Computed values

ordered WTe0.5Se1.5, two-dimensional structure / PBE / harmonic average of the effective mass of holes over crystal directions 0.462 mₑ